Relaxed structures from a DFT study of B on Si's site at the C core of the Lomer edge dislocation in SiC (F-43m)

They can include metastable forms and reference structures, such as a clean host or a free molecule. Learned potentials proposed many of the starting structures, and made any amorphous part.

The defect in the dipole's cell (BC280Si279, charge -1), relaxed in r2SCAN:
560
Lattice="15.3561 -15.482 -1.5404 15.3562 15.482 1.5401 0 0 12.3218" pbc="T T T"
Si 15.312 -13.814 0
C 16.965 -12.72 0
C 13.916 -12.647 0
Si 15.746 -9.4 0
Si 18.823 -9.445 0
Si 12.74 -9.32 0
Si 9.731 -9.207 0
C 20.431 -8.355 0
C 14.277 -8.265 0
C 17.313 -8.306 0
C 8.187 -8.195 0
C 11.271 -8.207 0
Si 6.65 -5.161 0
Si 9.728 -5.163 0
Si 12.738 -5.078 0
Si 15.732 -4.997 0
Si 18.819 -4.956 0
Si 21.965 -4.882 0
Si 25.121 -4.879 0
C 8.188 -4.177 0
C 5.178 -4.057 0
C 11.199 -4.061 0
C 14.165 -3.909 0
C 17.215 -3.864 0
C 20.339 -3.794 0
C 26.749 -3.79 0
C 23.544 -3.693 0
Si 7.038 -1.039 0
Si 9.339 -1.043 0
Si 4.173 -0.671 -0.001
Si 12.199 -0.681 0
Si 1.123 -0.576 -0.001
Si 15.25 -0.588 0
Si 18.355 -0.52 0
Si 28.734 -0.509 -0.001
Si 21.551 -0.368 0
Si 25.542 -0.361 -0.001
C 15.065 -14.901 1.542
Si 14.078 -11.559 1.546
Si 17.116 -11.627 1.547
C 18.758 -10.56 1.541
C 12.677 -10.373 1.541
Si 8.19 -7.183 1.541
Si 11.276 -7.189 1.542
Si 14.29 -7.204 1.546
Si 17.322 -7.202 1.546
Si 20.431 -7.208 1.542
Si 23.542 -7.208 1.541
C 6.641 -6.176 1.54
C 9.735 -6.177 1.54
C 12.78 -6.121 1.541
C 15.788 -6.085 1.541
C 18.866 -6.079 1.541
C 21.988 -6.037 1.54
Si 8.189 -3.175 1.541
Si 5.25 -3.013 1.54
Si 11.128 -3.022 1.542
Si 14.042 -2.828 1.542
Si 17.096 -2.766 1.542
Si 20.255 -2.673 1.542
Si 26.833 -2.663 1.54
Si 23.545 -2.537 1.54
C 9.606 -2.052 1.541
C 6.773 -2.048 1.541
C 3.928 -1.754 1.54
C 12.447 -1.761 1.541
C 15.465 -1.673 1.541
C 18.558 -1.615 1.541
C 28.529 -1.609 1.54
C 21.77 -1.483 1.541
C 25.318 -1.478 1.54
Si 6.229 1.436 1.54
Si 10.139 1.434 1.54
Si 3.042 1.604 1.54
Si 13.327 1.596 1.54
Si 16.417 1.659 1.54
Si 19.439 1.755 1.54
Si 27.653 1.764 1.54
Si 22.256 2.084 1.54
Si 24.835 2.087 1.54
C 8.187 2.409 1.54
C 4.778 2.656 1.54
C 11.595 2.655 1.54
C 14.762 2.756 1.54
C 17.815 2.828 1.54
C 20.701 3.046 1.54
C 26.386 3.05 1.54
C 23.543 3.321 1.54
Si 6.619 5.945 1.54
Si 9.751 5.946 1.54
Si 12.902 6.039 1.54
Si 15.984 6.085 1.54
Si 18.994 6.162 1.54
Si 22.004 6.274 1.54
C 8.187 7.11 1.54
C 11.299 7.129 1.54
C 14.417 7.177 1.54
C 17.455 7.217 1.54
C 20.461 7.274 1.54
Si 18.997 10.412 1.54
Si 12.911 10.536 1.54
Si 16 10.495 1.54
C 14.517 11.623 1.54
C 17.567 11.577 1.541
C 15.662 -10.484 1.553
Si 15.313 -13.808 3.085
C 16.959 -12.709 3.093
C 13.922 -12.638 3.09
Si 15.746 -9.403 3.129
Si 18.819 -9.444 3.086
Si 12.744 -9.319 3.085
Si 9.733 -9.207 3.081
C 20.43 -8.355 3.081
C 14.278 -8.265 3.081
C 17.312 -8.306 3.082
C 8.188 -8.196 3.08
C 11.272 -8.208 3.08
Si 6.651 -5.161 3.081
Si 9.73 -5.165 3.082
Si 12.743 -5.085 3.088
Si 15.732 -5.001 3.086
Si 18.814 -4.962 3.087
Si 21.963 -4.883 3.082
Si 25.121 -4.879 3.081
C 8.19 -4.178 3.081
C 5.179 -4.058 3.08
C 11.203 -4.065 3.083
C 14.166 -3.91 3.082
C 17.214 -3.865 3.081
C 20.336 -3.797 3.082
C 26.749 -3.79 3.08
C 23.544 -3.693 3.081
Si 7.038 -1.038 3.081
Si 9.339 -1.042 3.081
Si 4.173 -0.671 3.082
Si 12.199 -0.681 3.081
Si 1.123 -0.576 3.082
Si 15.25 -0.587 3.081
Si 18.355 -0.52 3.081
Si 28.734 -0.509 3.081
Si 21.551 -0.367 3.081
Si 25.542 -0.361 3.081
C 5.896 0.377 3.081
C 10.478 0.376 3.081
C 2.795 0.522 3.084
C 13.576 0.514 3.08
C 16.664 0.574 3.08
C 19.76 0.671 3.081
C 27.329 0.678 3.082
C 22.725 1.067 3.081
C 24.363 1.069 3.081
Si 8.184 3.578 3.081
Si 4.901 3.763 3.082
Si 11.466 3.761 3.08
Si 14.607 3.849 3.08
Si 17.658 3.916 3.08
Si 20.61 4.098 3.08
Si 26.482 4.102 3.081
Si 23.546 4.287 3.081
C 6.595 4.782 3.081
C 9.778 4.783 3.08
C 12.971 4.921 3.081
C 16.067 4.992 3.08
C 19.054 5.107 3.08
C 22.013 5.268 3.08
C 25.074 5.269 3.08
Si 11.296 8.279 3.081
Si 14.406 8.29 3.081
Si 17.445 8.287 3.08
Si 20.46 8.296 3.081
C 9.743 9.447 3.081
C 12.865 9.408 3.08
C 15.944 9.4 3.08
C 18.954 9.364 3.081
Si 14.635 12.728 3.08
Si 17.69 12.665 3.081
C 16.266 13.815 3.08
C 15.065 -14.903 4.621
Si 17.092 -11.591 4.644
Si 14.104 -11.528 4.64
C 18.755 -10.561 4.622
C 12.678 -10.373 4.621
Si 8.192 -7.184 4.622
Si 11.283 -7.193 4.625
Si 14.309 -7.236 4.65
Si 17.303 -7.231 4.65
Si 20.423 -7.209 4.625
Si 23.538 -7.208 4.621
C 6.643 -6.177 4.621
C 9.739 -6.18 4.622
C 12.792 -6.134 4.628
C 15.787 -6.087 4.621
C 18.856 -6.089 4.626
C 21.985 -6.038 4.621
Si 8.189 -3.175 4.621
Si 5.251 -3.014 4.621
Si 11.128 -3.021 4.622
Si 14.042 -2.828 4.622
Si 17.096 -2.766 4.622
Si 20.255 -2.672 4.621
Si 26.833 -2.664 4.621
Si 23.545 -2.538 4.621
C 9.606 -2.051 4.621
C 6.773 -2.049 4.621
C 3.929 -1.757 4.621
C 12.446 -1.76 4.621
C 15.465 -1.672 4.621
C 18.558 -1.614 4.621
C 28.529 -1.609 4.621
C 21.77 -1.482 4.621
C 25.318 -1.479 4.621
Si 6.227 1.438 4.622
Si 10.138 1.435 4.621
Si 3.036 1.611 4.628
Si 13.327 1.596 4.621
Si 16.417 1.659 4.621
Si 19.439 1.756 4.621
Si 27.658 1.769 4.625
Si 22.257 2.084 4.621
Si 24.836 2.087 4.621
C 8.186 2.41 4.621
C 4.776 2.657 4.622
C 11.594 2.655 4.621
C 14.762 2.756 4.621
C 17.815 2.828 4.621
C 20.701 3.046 4.621
C 26.387 3.05 4.621
C 23.544 3.322 4.621
Si 6.616 5.945 4.622
Si 9.75 5.946 4.621
Si 12.902 6.04 4.621
Si 15.984 6.085 4.621
Si 18.995 6.162 4.621
Si 22.004 6.274 4.621
C 8.187 7.11 4.621
C 11.299 7.129 4.621
C 14.417 7.177 4.621
C 17.455 7.217 4.621
C 20.461 7.274 4.621
Si 18.997 10.412 4.621
Si 12.911 10.536 4.621
Si 16 10.495 4.621
C 14.517 11.623 4.621
C 17.567 11.577 4.62
C 15.666 -10.42 4.716
Si 15.313 -13.809 6.161
C 16.964 -12.723 6.161
C 13.916 -12.646 6.161
B 15.719 -9.393 6.161
Si 18.768 -9.438 6.161
Si 12.788 -9.317 6.161
Si 9.745 -9.208 6.161
C 17.217 -8.366 6.161
C 20.412 -8.356 6.161
C 14.371 -8.34 6.161
C 8.194 -8.197 6.161
C 11.29 -8.214 6.161
Si 6.651 -5.162 6.161
Si 9.731 -5.165 6.161
Si 12.742 -5.084 6.161
Si 15.732 -5.001 6.161
Si 18.816 -4.962 6.161
Si 21.963 -4.883 6.161
Si 25.12 -4.879 6.161
C 8.19 -4.178 6.161
C 5.179 -4.058 6.161
C 11.202 -4.063 6.161
C 14.166 -3.909 6.161
C 17.214 -3.864 6.161
C 20.337 -3.795 6.161
C 26.749 -3.79 6.161
C 23.544 -3.693 6.161
Si 7.038 -1.038 6.161
Si 9.339 -1.042 6.161
Si 4.174 -0.673 6.161
Si 12.199 -0.68 6.161
Si 1.123 -0.577 6.162
Si 15.25 -0.587 6.161
Si 18.355 -0.52 6.161
Si 28.735 -0.509 6.161
Si 21.551 -0.367 6.161
Si 25.542 -0.361 6.161
C 5.896 0.377 6.161
C 10.478 0.376 6.161
C 2.796 0.517 6.162
C 13.576 0.514 6.161
C 16.664 0.574 6.161
C 19.76 0.671 6.161
C 27.328 0.677 6.162
C 22.726 1.067 6.161
C 24.364 1.069 6.161
Si 8.181 3.579 6.162
Si 4.894 3.767 6.163
Si 11.465 3.761 6.161
Si 14.607 3.849 6.161
Si 17.658 3.916 6.161
Si 20.611 4.099 6.161
Si 26.488 4.105 6.162
Si 23.548 4.288 6.161
C 6.592 4.783 6.161
C 9.777 4.784 6.161
C 12.97 4.921 6.161
C 16.067 4.992 6.161
C 19.054 5.107 6.161
C 22.014 5.269 6.161
C 25.076 5.269 6.161
Si 11.294 8.279 6.161
Si 14.406 8.29 6.161
Si 17.445 8.287 6.161
Si 20.461 8.295 6.161
C 9.742 9.447 6.161
C 12.864 9.408 6.161
C 15.944 9.4 6.161
C 18.954 9.364 6.161
Si 14.635 12.727 6.161
Si 17.69 12.664 6.161
C 16.266 13.814 6.161
C 15.666 -10.42 7.606
C 15.065 -14.903 7.7
Si 17.092 -11.591 7.678
Si 14.104 -11.528 7.682
C 18.755 -10.561 7.7
C 12.678 -10.373 7.701
Si 8.193 -7.185 7.7
Si 11.283 -7.193 7.697
Si 14.309 -7.235 7.672
Si 17.303 -7.231 7.672
Si 20.423 -7.209 7.697
Si 23.538 -7.208 7.7
C 6.643 -6.177 7.701
C 9.739 -6.18 7.7
C 12.792 -6.134 7.694
C 15.787 -6.087 7.7
C 18.856 -6.089 7.695
C 21.985 -6.038 7.701
Si 8.189 -3.175 7.701
Si 5.251 -3.014 7.701
Si 11.128 -3.021 7.7
Si 14.043 -2.828 7.7
Si 17.096 -2.766 7.7
Si 20.255 -2.672 7.7
Si 26.833 -2.664 7.701
Si 23.545 -2.537 7.701
C 9.606 -2.051 7.701
C 6.773 -2.049 7.701
C 3.929 -1.757 7.701
C 12.447 -1.76 7.701
C 15.465 -1.672 7.701
C 18.558 -1.614 7.701
C 28.529 -1.61 7.701
C 21.77 -1.483 7.701
C 25.318 -1.479 7.701
Si 6.227 1.438 7.701
Si 10.138 1.435 7.701
Si 3.038 1.607 7.701
Si 13.326 1.596 7.701
Si 16.417 1.659 7.701
Si 19.439 1.756 7.701
Si 27.657 1.769 7.701
Si 22.257 2.084 7.701
Si 24.836 2.088 7.701
C 8.186 2.41 7.701
C 4.776 2.656 7.701
C 11.594 2.655 7.701
C 14.762 2.756 7.701
C 17.815 2.828 7.701
C 20.701 3.046 7.701
C 26.387 3.05 7.701
C 23.544 3.322 7.701
Si 6.604 5.946 7.701
Si 9.747 5.946 7.701
Si 12.901 6.04 7.701
Si 15.984 6.085 7.701
Si 18.996 6.162 7.701
Si 22.008 6.274 7.701
C 8.181 7.11 7.701
C 11.297 7.129 7.701
C 14.417 7.177 7.701
C 17.455 7.217 7.701
C 20.463 7.274 7.701
Si 18.997 10.412 7.701
Si 12.911 10.535 7.701
Si 16 10.495 7.701
C 14.517 11.623 7.701
C 17.567 11.576 7.701
Si 15.313 -13.808 9.237
C 16.959 -12.709 9.229
C 13.922 -12.638 9.232
Si 15.746 -9.403 9.193
Si 18.819 -9.444 9.236
Si 12.744 -9.32 9.237
Si 9.733 -9.207 9.24
C 20.43 -8.355 9.241
C 14.278 -8.265 9.24
C 17.312 -8.306 9.24
C 8.188 -8.196 9.241
C 11.272 -8.208 9.241
Si 6.651 -5.162 9.241
Si 9.73 -5.165 9.24
Si 12.743 -5.085 9.234
Si 15.732 -5.001 9.235
Si 18.814 -4.962 9.235
Si 21.963 -4.883 9.24
Si 25.121 -4.879 9.241
C 8.19 -4.178 9.241
C 5.179 -4.058 9.241
C 11.203 -4.065 9.239
C 14.166 -3.91 9.24
C 17.214 -3.865 9.24
C 20.336 -3.797 9.239
C 26.749 -3.79 9.241
C 23.544 -3.693 9.241
Si 7.038 -1.038 9.241
Si 9.339 -1.042 9.241
Si 4.174 -0.673 9.241
Si 12.199 -0.681 9.241
Si 1.123 -0.577 9.241
Si 15.25 -0.587 9.241
Si 18.355 -0.52 9.241
Si 28.735 -0.509 9.241
Si 21.551 -0.367 9.241
Si 25.542 -0.361 9.241
C 5.896 0.377 9.241
C 10.478 0.376 9.241
C 2.796 0.517 9.241
C 13.576 0.514 9.241
C 16.664 0.574 9.241
C 19.76 0.671 9.241
C 27.328 0.677 9.24
C 22.726 1.067 9.241
C 24.364 1.069 9.241
Si 8.181 3.579 9.241
Si 4.894 3.767 9.239
Si 11.465 3.761 9.241
Si 14.607 3.849 9.241
Si 17.658 3.916 9.241
Si 20.611 4.099 9.241
Si 26.488 4.105 9.24
Si 23.548 4.288 9.241
C 6.592 4.783 9.241
C 9.777 4.784 9.241
C 12.97 4.921 9.241
C 16.067 4.992 9.241
C 19.054 5.107 9.241
C 22.014 5.269 9.241
C 25.076 5.269 9.241
Si 11.294 8.279 9.241
Si 14.406 8.29 9.241
Si 17.445 8.287 9.241
Si 20.461 8.295 9.241
C 9.742 9.446 9.241
C 12.864 9.408 9.241
C 15.944 9.4 9.241
C 18.954 9.364 9.241
Si 14.635 12.727 9.241
Si 17.69 12.663 9.241
C 16.266 13.813 9.241
C 15.066 -14.901 10.78
Si 14.078 -11.559 10.776
Si 17.116 -11.627 10.775
C 18.758 -10.561 10.781
C 15.662 -10.484 10.769
C 12.677 -10.373 10.781
Si 8.19 -7.183 10.781
Si 11.276 -7.189 10.78
Si 14.29 -7.204 10.776
Si 17.322 -7.202 10.775
Si 20.431 -7.208 10.78
Si 23.542 -7.208 10.781
C 6.641 -6.176 10.782
C 9.735 -6.177 10.782
C 12.78 -6.121 10.781
C 15.788 -6.085 10.781
C 18.866 -6.079 10.781
C 21.988 -6.037 10.781
Si 8.189 -3.176 10.781
Si 5.251 -3.014 10.782
Si 11.128 -3.022 10.78
Si 14.042 -2.828 10.78
Si 17.096 -2.766 10.78
Si 20.255 -2.673 10.78
Si 26.833 -2.664 10.781
Si 23.545 -2.538 10.781
C 9.606 -2.052 10.781
C 6.773 -2.049 10.781
C 3.929 -1.757 10.782
C 12.447 -1.761 10.781
C 15.465 -1.673 10.781
C 18.558 -1.615 10.781
C 28.529 -1.609 10.781
C 21.77 -1.483 10.781
C 25.318 -1.479 10.781
Si 6.227 1.438 10.781
Si 10.139 1.434 10.782
Si 3.036 1.611 10.775
Si 13.327 1.596 10.782
Si 16.417 1.659 10.782
Si 19.439 1.756 10.781
Si 27.658 1.769 10.777
Si 22.257 2.084 10.781
Si 24.836 2.087 10.781
C 8.186 2.41 10.781
C 4.776 2.657 10.78
C 11.594 2.655 10.782
C 14.762 2.756 10.782
C 17.815 2.828 10.782
C 20.701 3.046 10.781
C 26.387 3.05 10.781
C 23.544 3.322 10.781
Si 6.616 5.945 10.78
Si 9.75 5.946 10.781
Si 12.902 6.04 10.782
Si 15.984 6.085 10.782
Si 18.995 6.162 10.782
Si 22.004 6.274 10.781
C 8.187 7.11 10.782
C 11.299 7.129 10.782
C 14.417 7.177 10.782
C 17.455 7.217 10.782
C 20.461 7.274 10.782
Si 18.997 10.412 10.782
Si 12.911 10.535 10.782
Si 16 10.495 10.782
C 14.517 11.623 10.782
C 17.567 11.577 10.782
C 5.896 0.377 12.321
C 10.478 0.375 12.322
C 2.795 0.522 12.319
C 13.576 0.513 12.322
C 16.664 0.574 12.322
C 19.76 0.67 12.322
C 27.329 0.678 12.32
C 22.725 1.066 12.322
C 24.363 1.069 12.321
Si 8.184 3.578 12.322
Si 4.901 3.763 12.321
Si 11.466 3.761 12.322
Si 14.607 3.849 12.322
Si 17.658 3.916 12.322
Si 20.61 4.098 12.322
Si 26.482 4.102 12.321
Si 23.545 4.287 12.321
C 6.595 4.782 12.322
C 9.778 4.783 12.322
C 12.971 4.921 12.322
C 16.067 4.992 12.322
C 19.054 5.107 12.322
C 22.013 5.268 12.322
C 25.074 5.269 12.322
Si 11.296 8.279 12.322
Si 14.406 8.29 12.322
Si 17.445 8.287 12.322
Si 20.46 8.296 12.322
C 9.743 9.447 12.322
C 12.865 9.408 12.322
C 15.944 9.4 12.322
C 18.954 9.364 12.322
Si 14.635 12.727 12.322
Si 17.69 12.664 12.322
C 16.266 13.814 12.322
